Simulation summary

At the r2SCAN level, Sr2Mg5Ag5 (Pmmm) (remark: metallic, and in good metals electrons carry most of the heat) shows a B/G of 2.16, a longitudinal acoustic velocity of 3.92 km s⁻¹, a transverse elastic wave velocity v_t of 2.09 km s⁻¹, a mean sound speed of 2.34 km s⁻¹, a θ_Debye of 243 K and a minimum lattice contribution to the thermal conductivity of 0.55 W/m-K.